First-principles data

* LaInO (P4/nmm): DFT-PBEsol (remark: doubtful) electronic density of states near the Fermi level (within about 0.2 eV) 0.481 states/eV per atom
* GaIrGe2(110) slab (Cmcm, #63), 3.6 Å film: HSEsol (remark: doubtful) electronic density of states near the Fermi level (within about 0.2 eV) 0.249 states/eV per atom
* InCuLu(10-10) slab (P-62m, #189), 6.3 Å film: DFT-HSE06 electronic density of states near the Fermi level (within about 0.2 eV) 0.677 states/eV per atom
* Ni2Pt2CoMn (P2/m, #10): HISS electronic density of states near the Fermi level (within about 0.2 eV) 0.188 states/eV per atom, degree of spin polarisation around EF -10.41 %, highest spin moment of any atom 4.189 μB
* Zr6C5O(010) slab (C2/m, #12), 9.9 Å film: DFT-r2SCAN electronic density of states near the Fermi level (within about 0.2 eV) 0.386 states/eV per atom
* Cu2NiCo(11-20) slab (R3m, #160), 5.0 Å film: HISS electronic density of states near the Fermi level (within about 0.2 eV) 0.293 states/eV per atom, degree of spin polarisation around EF 20.21 %, highest spin moment of any atom 1.972 μB
* Bi2Ti6P (P-62m, #189): r2SCAN+D3(BJ) electronic density of states near the Fermi level (within about 0.2 eV) 0.851 states/eV per atom
* NiIrY2 (P21/m, #11): optPBE-vdW electronic density of states near the Fermi level (within about 0.2 eV) 0.588 states/eV per atom
* PdCuZnAl (F-43m), (110) surface, 8.4 Å film: r2SCAN+SOC electronic density of states near the Fermi level (within about 0.2 eV) 0.328 states/eV per atom
* IrTaCa(100) slab (P4/nmm, #129), 4.5 Å film: BEEF-vdW electronic density of states near the Fermi level (within about 0.2 eV) 1.370 states/eV per atom
* GaPtCa(11-20) slab (P-6m2, #187), 10.7 Å film: DFT-HSE06 electronic density of states near the Fermi level (within about 0.2 eV) 0.461 states/eV per atom
* Zn3PtBa (Cmc21, #36): N12 electronic density of states near the Fermi level (within about 0.2 eV) 0.544 states/eV per atom
* Sn2Pd2La (C2/m, #12): r2SCAN+SOC electronic density of states near the Fermi level (within about 0.2 eV) 0.502 states/eV per atom
* Mo3IrPt2 (P2/m), (100) surface, 4.9 Å film: DFT-r2SCAN electronic density of states near the Fermi level (within about 0.2 eV) 0.747 states/eV per atom
* IrBa(11-20) slab (P63/mmc, #194), 10.5 Å film: DFT-PBEsol (remark: doubtful) electronic density of states near the Fermi level (within about 0.2 eV) 0.549 states/eV per atom
* Pt3CoFe2(110) slab (P2/m, #10), 9.2 Å film: HISS electronic density of states near the Fermi level (within about 0.2 eV) 0.198 states/eV per atom, degree of spin polarisation around EF 2.70 %, highest spin moment of any atom 3.544 μB
* Al (aluminum): DFT-PBEsol electronic density of states near the Fermi level (within about 0.2 eV) 0.410 states/eV per atom, average Fermi velocity 14.27 10⁵ m/s
* In3CuAu2Y2Ca (Amm2, #38): r2SCAN+SOC electronic density of states near the Fermi level (within about 0.2 eV) 0.382 states/eV per atom
* Ti2NiAu (P4mm), (110) surface, 11.1 Å film: BEEF-vdW electronic density of states near the Fermi level (within about 0.2 eV) 0.797 states/eV per atom
* Pt4Pd3Sb (I4/mmm): DFT-r2SCAN electronic density of states near the Fermi level (within about 0.2 eV) 0.987 states/eV per atom
* HfNbTi2C4 (Cm), (010) surface, 7.8 Å film: DFT-r2SCAN electronic density of states near the Fermi level (within about 0.2 eV) 0.276 states/eV per atom
* Ag5MgSr (I-4m2, #119): HISS electronic density of states near the Fermi level (within about 0.2 eV) 0.329 states/eV per atom
* Au3Pt (P4/mmm, #123): DFT-HSE06 electronic density of states near the Fermi level (within about 0.2 eV) 0.287 states/eV per atom, average Fermi velocity 11.58 10⁵ m/s
* TiVSnS6 (R3), sheet, 2 layers: rev-vdW-DF2 electronic density of states near the Fermi level (within about 0.2 eV) 0.306 states/eV per atom
* Ni2PtTi2(100) slab (P4/mbm, #127), 13.4 Å film: HISS electronic density of states near the Fermi level (within about 0.2 eV) 0.361 states/eV per atom
* Ru5GeSi4 (P4/mmm): N12 electronic density of states near the Fermi level (within about 0.2 eV) 0.114 states/eV per atom
* LaPdGeN (P4/nmm): HISS electronic density of states near the Fermi level (within about 0.2 eV) 0.306 states/eV per atom
* TaMo (C2/m), (100) surface, 4.0 Å film: HISS electronic density of states near the Fermi level (within about 0.2 eV) 0.706 states/eV per atom
* Co2Ni2GeSi3 (Fmm2): BEEF-vdW electronic density of states near the Fermi level (within about 0.2 eV) 0.378 states/eV per atom, degree of spin polarisation around EF -32.78 %, highest spin moment of any atom 0.349 μB
* Ge3C (Imm2): AM05 electronic density of states near the Fermi level (within about 0.2 eV) 0.207 states/eV per atom
* In5AgMg4, thin film exposing the (110) face, about 9 Å thick, with Ga for the outermost In: DFT-PBEsol electronic density of states near the Fermi level (within about 0.2 eV) 0.535 states/eV per atom
* Cu2FeSc8(110) slab (C2/m, #12), 13.4 Å film: DFT-PBEsol electronic density of states near the Fermi level (within about 0.2 eV) 1.055 states/eV per atom